Formula; Case; Theory; Remark; Result
dissociation of adsorbed C2H5 into adsorbed C2H4 and H on Co(0001); -; harmonic transition-state theory on RPBE//rev-vdW-DF2; -; "lg(k_fwd/s⁻¹) at 200 °C 10.7; lg(k_fwd/s⁻¹) at 300 °C 11.0; lg(k_fwd/s⁻¹) at 400 °C 11.3; log₁₀(k_−1/s⁻¹), reverse step, per site with θ = 1 for each reacting adsorbate, T = 300 °C 8.4"
the reaction Al(CH3CH(CH2)CH3)* + H* → Al* + CH3CH(CH3)CH3* on Al-terminated γ-TiAl(110); -; harmonic transition-state theory on optB88-vdW//rev-vdW-DF2; the same calculation in rev-vdW-DF2 missed its lab check on barriers; "log10 of the forward rate coefficient in s⁻¹ per surface site at 200 °C, for unit coverages of the reactants -10.6; log10 of the forward rate coefficient in s⁻¹ per surface site at 300 °C, for unit coverages of the reactants -6.4; log10 of the forward rate coefficient in s⁻¹ per surface site at 400 °C, for unit coverages of the reactants -3.5; log₁₀(k_−1/s⁻¹), reverse step, per site with θ = 1 for each reacting adsorbate, T = 300 °C 0.4"
the reaction SiCl3I* → SiCl3* + I* on Si-terminated NiSi2(111); -; harmonic transition-state theory on r2SCAN+rVV10//rev-vdW-DF2; the same calculation in rev-vdW-DF2 missed its lab check on barriers; "lg(k_fwd/s⁻¹) at 200 °C 6.8; lg(k_fwd/s⁻¹) at 300 °C 7.8; lg(k_fwd/s⁻¹) at 400 °C 8.5; log₁₀(k_−1/s⁻¹), reverse step, per site with θ = 1 for each reacting adsorbate, T = 300 °C -4.1; log10 of the reactive sticking coefficient at 300 °C -4.9"
the reaction SiCl4* → SiCl3* + Cl* on Si-terminated C49-TiSi2(021) (axes a < c < b); -; harmonic transition-state theory on optB88-vdW//rev-vdW-DF2; "the same calculation in rev-vdW-DF2 missed its lab check on barriers; DFT didn't follow the whole path"; "lg(k_fwd/s⁻¹) at 200 °C 6.4; lg(k_fwd/s⁻¹) at 300 °C 7.5; lg(k_fwd/s⁻¹) at 400 °C 8.2; log₁₀(k_−1/s⁻¹), reverse step, per site with θ = 1 for each reacting adsorbate, T = 300 °C -2.4; log10 of the reactive sticking coefficient at 300 °C -4.6"
reaction RhCl(PF3)2* + Si* → Rh(PF3)2* + SiCl* on Si-terminated MnP-type RhSi(011) (axes b < a < c); -; harmonic transition-state theory on r2SCAN+rVV10//rev-vdW-DF2; "the same calculation in rev-vdW-DF2 missed its lab check on barriers; a lower minimum lies just before the saddle"; "log10 of the forward rate coefficient in s⁻¹ per surface site at 200 °C, for unit coverages of the reactants 7.8; log10 of the forward rate coefficient in s⁻¹ per surface site at 300 °C, for unit coverages of the reactants 8.7; log10 of the forward rate coefficient in s⁻¹ per surface site at 400 °C, for unit coverages of the reactants 9.3"
the reaction Ni(CH2CCH2)* → Ni* + CH2CCH2* on Ni-terminated δ-Ni2Si(100) (axes b < a < c); -; harmonic transition-state theory on optB88-vdW//rev-vdW-DF2; the same calculation in rev-vdW-DF2 missed its lab check on barriers; "lg(k_fwd/s⁻¹) at 200 °C 9.2; lg(k_fwd/s⁻¹) at 300 °C 9.8; lg(k_fwd/s⁻¹) at 400 °C 10.3; log₁₀(k_−1/s⁻¹), reverse step, per site with θ = 1 for each reacting adsorbate, T = 300 °C 10.0"
reaction Ti(N(CH3)2)2* + H* → Ti(N(CH3)2)* + HN(CH3)2* on Si/Ti-terminated Ti5Si3(0001); -; harmonic transition-state theory on RPBE//rev-vdW-DF2; "its magnetic state may differ from rev-vdW-DF2's; the program warned about an electronic state; the saddle is only one stage's, and another may be higher; DFT didn't follow the whole path"; "log10 of the forward rate coefficient in s⁻¹ per surface site at 200 °C, for unit coverages of the reactants -6.9; log10 of the forward rate coefficient in s⁻¹ per surface site at 300 °C, for unit coverages of the reactants -3.3; log10 of the forward rate coefficient in s⁻¹ per surface site at 400 °C, for unit coverages of the reactants -0.7"
Ta(NH3)Cl* → Ta(NH2)Cl* + H* on the N-terminated ε-TaN(10-11) surface; -; harmonic transition-state theory on optB88-vdW//rev-vdW-DF2; the same calculation in rev-vdW-DF2 missed its lab check on barriers; "lg(k_fwd/s⁻¹) at 200 °C 7.2; lg(k_fwd/s⁻¹) at 300 °C 8.0; lg(k_fwd/s⁻¹) at 400 °C 8.6; log₁₀(k_−1/s⁻¹), reverse step, per site with θ = 1 for each reacting adsorbate, T = 300 °C -5.8"
the reaction Ti(NH)Cl2* → TiCl2* + NH* on N/Ti-terminated TiN(100); -; harmonic transition-state theory on RPBE//rev-vdW-DF2; the barrier may be too low, as DFT didn't follow the whole path; "lg(k_fwd/s⁻¹) at 200 °C -15.5; lg(k_fwd/s⁻¹) at 300 °C -10.6; lg(k_fwd/s⁻¹) at 400 °C -7.2; log₁₀(k_−1/s⁻¹), reverse step, per site with θ = 1 for each reacting adsorbate, T = 300 °C 4.5"
the reaction CH3C(O)CHC(CH2)O* + O* → CH2C(O)CHC(CH2)O* + OH* on Mo(111); -; harmonic transition-state theory on RPBE//rev-vdW-DF2; -; "log10 of the forward rate coefficient in s⁻¹ per surface site at 200 °C, for unit coverages of the reactants 6.8; log10 of the forward rate coefficient in s⁻¹ per surface site at 300 °C, for unit coverages of the reactants 7.7; log10 of the forward rate coefficient in s⁻¹ per surface site at 400 °C, for unit coverages of the reactants 8.4; log₁₀(k_−1/s⁻¹), reverse step, per site with θ = 1 for each reacting adsorbate, T = 300 °C 7.7"
dissociation of adsorbed CH2CHCH2O into adsorbed CH2CHCHO and H on Ru(0001); -; harmonic transition-state theory on rev-vdW-DF2; this method missed its lab check on barriers; "lg(k_fwd/s⁻¹) at 200 °C 9.6; lg(k_fwd/s⁻¹) at 300 °C 10.2; lg(k_fwd/s⁻¹) at 400 °C 10.7; log₁₀(k_−1/s⁻¹), reverse step, per site with θ = 1 for each reacting adsorbate, T = 300 °C 4.8"
reaction Rh(cyclo[CH2CH2CHCHCH2CHCHCH])(Cp)* → Rh(Cp)* + cyclo[CH2CH2CHCHCH2CHCHCH]* on Rh(211); -; harmonic transition-state theory on optB88-vdW//rev-vdW-DF2; "the same calculation in rev-vdW-DF2 missed its lab check on barriers; the barrier may be far too high, as the path may not begin at the reactant's lowest pose"; "lg(k_fwd/s⁻¹) at 200 °C 5.2; lg(k_fwd/s⁻¹) at 300 °C 6.7; lg(k_fwd/s⁻¹) at 400 °C 7.8; log₁₀(k_−1/s⁻¹), reverse step, per site with θ = 1 for each reacting adsorbate, T = 300 °C -0.1"
the reaction CCHCHCHCCC* → CCHCHCHC* + C2* on Al/Ni-terminated NiAl(110); -; harmonic transition-state theory on rev-vdW-DF2; this method missed its lab check on barriers; "lg(k_fwd/s⁻¹) at 200 °C 2.8; lg(k_fwd/s⁻¹) at 300 °C 4.6; lg(k_fwd/s⁻¹) at 400 °C 5.9; log₁₀(k_−1/s⁻¹), reverse step, per site with θ = 1 for each reacting adsorbate, T = 300 °C 3.2"
the reaction Al(CH3)3Br* + TaBr4* → Al(CH3)2Br* + Ta(CH3)Br4* on Al-terminated Al3Ta(110); -; harmonic transition-state theory on optB88-vdW//rev-vdW-DF2; "the same calculation in rev-vdW-DF2 missed its lab check on barriers; only an estimate, as no saddle converged; further bonds break past the saddle"; "log10 of the forward rate coefficient in s⁻¹ per surface site at 200 °C, for unit coverages of the reactants -6.2; log10 of the forward rate coefficient in s⁻¹ per surface site at 300 °C, for unit coverages of the reactants -3.0; log10 of the forward rate coefficient in s⁻¹ per surface site at 400 °C, for unit coverages of the reactants -0.7; log₁₀(k_−1/s⁻¹), reverse step, per site with θ = 1 for each reacting adsorbate, T = 300 °C 2.3"
surface reaction Ir(cyclo[CCHCHCHCH])(C2H4)2(ads) → Ir(C2H4)2(ads) + cyclo[CCHCHCHCH](ads) on IrAl(110) with Al/Ir termination; -; harmonic transition-state theory on r2SCAN+rVV10//rev-vdW-DF2; the same calculation in rev-vdW-DF2 missed its lab check on barriers; "lg(k_fwd/s⁻¹) at 200 °C 2.7; lg(k_fwd/s⁻¹) at 300 °C 4.7; lg(k_fwd/s⁻¹) at 400 °C 6.1; log₁₀(k_−1/s⁻¹), reverse step, per site with θ = 1 for each reacting adsorbate, T = 300 °C 8.1"
the reaction cyclo[C(CH2CH3)(SiCl)CHCHCHCH]* → (EtCp)* + SiCl* on Ni/Si-terminated NiSi(010) (axes b < a < c); -; harmonic transition-state theory on RPBE//rev-vdW-DF2; -; "lg(k_fwd/s⁻¹) at 200 °C 5.6; lg(k_fwd/s⁻¹) at 300 °C 6.9; lg(k_fwd/s⁻¹) at 400 °C 7.9; log₁₀(k_−1/s⁻¹), reverse step, per site with θ = 1 for each reacting adsorbate, T = 300 °C 1.2"
the reaction Co(CO)* → Co* + CO* on Co/Si-terminated CoSi2(110); -; harmonic transition-state theory on r2SCAN+rVV10//rev-vdW-DF2; the same calculation in rev-vdW-DF2 missed its lab check on barriers; "lg(k_fwd/s⁻¹) at 200 °C 5.8; lg(k_fwd/s⁻¹) at 300 °C 7.0; lg(k_fwd/s⁻¹) at 400 °C 7.8; log₁₀(k_−1/s⁻¹), reverse step, per site with θ = 1 for each reacting adsorbate, T = 300 °C 6.2"
MoOBr3* → MoOBr2* + Br* on the Mo/N-terminated β-Mo2N(001) surface; -; harmonic transition-state theory on rev-vdW-DF2; this method missed its lab check on barriers; "lg(k_fwd/s⁻¹) at 200 °C 10.4; lg(k_fwd/s⁻¹) at 300 °C 10.8; lg(k_fwd/s⁻¹) at 400 °C 11.1; log₁₀(k_−1/s⁻¹), reverse step, per site with θ = 1 for each reacting adsorbate, T = 300 °C 11.0"
the reaction Rh(CH3)(CO)2* → Rh(CO)2* + CH3* on Al/Rh-terminated RhAl(110); -; harmonic transition-state theory on rev-vdW-DF2; this method missed its lab check on barriers; "lg(k_fwd/s⁻¹) at 200 °C 7.8; lg(k_fwd/s⁻¹) at 300 °C 8.5; lg(k_fwd/s⁻¹) at 400 °C 9.1; log₁₀(k_−1/s⁻¹), reverse step, per site with θ = 1 for each reacting adsorbate, T = 300 °C 5.3"
surface decomposition of CH3CHCH* to CH3CCH* + H* on the Al termination of RuAl(100); -; harmonic transition-state theory on optB88-vdW//rev-vdW-DF2; the same calculation in rev-vdW-DF2 missed its lab check on barriers; "lg(k_fwd/s⁻¹) at 200 °C 1.2; lg(k_fwd/s⁻¹) at 300 °C 3.0; lg(k_fwd/s⁻¹) at 400 °C 4.3"
surface reaction Si2H6* + Br* → SiH3SiH2* + HBr* on the Si-terminated Mo3Si(110) surface; -; harmonic transition-state theory on RPBE//rev-vdW-DF2; an adsorbate has partly split; "log10 of the forward rate coefficient in s⁻¹ per surface site at 200 °C, for unit coverages of the reactants 4.2; log10 of the forward rate coefficient in s⁻¹ per surface site at 300 °C, for unit coverages of the reactants 5.9; log10 of the forward rate coefficient in s⁻¹ per surface site at 400 °C, for unit coverages of the reactants 7.2; log₁₀(k_−1/s⁻¹), reverse step, per site with θ = 1 for each reacting adsorbate, T = 300 °C 10.3"
SiH2OC(CH3)(CHC(CH3)(O))* → acac* + SiH2* on the Si-terminated PtSi(011) surface (b < a < c); acac: acetylacetonate; harmonic transition-state theory on optB88-vdW//rev-vdW-DF2; "the same calculation in rev-vdW-DF2 missed its lab check on barriers; a much lower path may exist"; "lg(k_fwd/s⁻¹) at 200 °C 1.7; lg(k_fwd/s⁻¹) at 300 °C 4.0; lg(k_fwd/s⁻¹) at 400 °C 5.6; log₁₀(k_−1/s⁻¹), reverse step, per site with θ = 1 for each reacting adsorbate, T = 300 °C 6.3"
CH3CH2C* → CH3CHC* + H* on the Mo/Si-terminated (110) surface of tetragonal MoSi2; -; harmonic transition-state theory on RPBE//rev-vdW-DF2; -; "lg(k_fwd/s⁻¹) at 200 °C 6.0; lg(k_fwd/s⁻¹) at 300 °C 7.1; lg(k_fwd/s⁻¹) at 400 °C 7.9; log₁₀(k_−1/s⁻¹), reverse step, per site with θ = 1 for each reacting adsorbate, T = 300 °C 10.4"
dissociation of adsorbed CHNH into adsorbed HCN and H on Cu(111); -; harmonic transition-state theory on rev-vdW-DF2; this method missed its lab check on barriers; "lg(k_fwd/s⁻¹) at 200 °C 1.4; lg(k_fwd/s⁻¹) at 300 °C 3.6; lg(k_fwd/s⁻¹) at 400 °C 5.2; log₁₀(k_−1/s⁻¹), reverse step, per site with θ = 1 for each reacting adsorbate, T = 300 °C 3.9"
surface reaction Si3H8* + Br* → SiH3SiH2SiH2* + HBr* on the Si-terminated NbSi2(10-12) surface; -; harmonic transition-state theory on RPBE//rev-vdW-DF2; only an estimate, as no saddle converged; "log10 of the forward rate coefficient in s⁻¹ per surface site at 200 °C, for unit coverages of the reactants -1.2; log10 of the forward rate coefficient in s⁻¹ per surface site at 300 °C, for unit coverages of the reactants 1.5; log10 of the forward rate coefficient in s⁻¹ per surface site at 400 °C, for unit coverages of the reactants 3.4; log₁₀(k_−1/s⁻¹), reverse step, per site with θ = 1 for each reacting adsorbate, T = 300 °C 6.9"
IrSi(011) surface step from Si3H8* + Cl* to SiH3SiH2SiH2* + HCl* (terminating layer Si, crystal axes b < a < c); -; harmonic transition-state theory on r2SCAN+rVV10//rev-vdW-DF2; "the same calculation in rev-vdW-DF2 missed its lab check on barriers; only an estimate, as no saddle converged; further bonds break past the saddle"; "log10 of the forward rate coefficient in s⁻¹ per surface site at 200 °C, for unit coverages of the reactants 10.6; log10 of the forward rate coefficient in s⁻¹ per surface site at 300 °C, for unit coverages of the reactants 10.8; log10 of the forward rate coefficient in s⁻¹ per surface site at 400 °C, for unit coverages of the reactants 11.0"
dissociation of adsorbed CH3CH(CH3)OH into adsorbed CH3CH(CH2)OH and H on Ni(111); -; harmonic transition-state theory on optB88-vdW//rev-vdW-DF2; the same calculation in rev-vdW-DF2 missed its lab check on barriers; "lg(k_fwd/s⁻¹) at 200 °C 3.8; lg(k_fwd/s⁻¹) at 300 °C 5.2; lg(k_fwd/s⁻¹) at 400 °C 6.3; log₁₀(k_−1/s⁻¹), reverse step, per site with θ = 1 for each reacting adsorbate, T = 300 °C 7.0; log10 of the reactive sticking coefficient at 300 °C -4.7"
the reaction SiI2* → SiI* + I* on Si-terminated ZrSi2(021) (axes c < a < b); -; harmonic transition-state theory on rev-vdW-DF2; this method missed its lab check on barriers; "lg(k_fwd/s⁻¹) at 200 °C 12.9; lg(k_fwd/s⁻¹) at 300 °C 12.8; lg(k_fwd/s⁻¹) at 400 °C 12.7; log₁₀(k_−1/s⁻¹), reverse step, per site with θ = 1 for each reacting adsorbate, T = 300 °C 3.7; log10 of the reactive sticking coefficient at 300 °C 0.0"
reaction ScCp2* → Sc(Cp)* + (Cp)* on Al/Sc-terminated Al3Sc(111); -; harmonic transition-state theory on optB88-vdW//rev-vdW-DF2; the same calculation in rev-vdW-DF2 missed its lab check on barriers; "lg(k_fwd/s⁻¹) at 200 °C 6.8; lg(k_fwd/s⁻¹) at 300 °C 7.9; lg(k_fwd/s⁻¹) at 400 °C 8.7; log₁₀(k_−1/s⁻¹), reverse step, per site with θ = 1 for each reacting adsorbate, T = 300 °C 6.9"
dissociation of adsorbed CH3CH(CH3)OH into adsorbed CH3CH(CH2)OH and H on W(110); -; harmonic transition-state theory on RPBE//rev-vdW-DF2; -; "lg(k_fwd/s⁻¹) at 200 °C 3.8; lg(k_fwd/s⁻¹) at 300 °C 5.2; lg(k_fwd/s⁻¹) at 400 °C 6.2; log₁₀(k_−1/s⁻¹), reverse step, per site with θ = 1 for each reacting adsorbate, T = 300 °C 2.9; log10 of the reactive sticking coefficient at 300 °C -9.5"
CH3CH2CH2* → CH3CHCH2* + H* on the Si-terminated tetragonal WSi2(112) surface; -; harmonic transition-state theory on RPBE//rev-vdW-DF2; the barrier may be too low, as DFT didn't follow the whole path; "lg(k_fwd/s⁻¹) at 200 °C -5.2; lg(k_fwd/s⁻¹) at 300 °C -1.9; lg(k_fwd/s⁻¹) at 400 °C 0.4; log₁₀(k_−1/s⁻¹), reverse step, per site with θ = 1 for each reacting adsorbate, T = 300 °C 0.9"
CCHC* → CCC* + H* on Si-terminated TiSi(210) (b < c < a); -; harmonic transition-state theory on RPBE//rev-vdW-DF2; -; "lg(k_fwd/s⁻¹) at 200 °C -3.1; lg(k_fwd/s⁻¹) at 300 °C -0.3; lg(k_fwd/s⁻¹) at 400 °C 1.7; log₁₀(k_−1/s⁻¹), reverse step, per site with θ = 1 for each reacting adsorbate, T = 300 °C 4.4"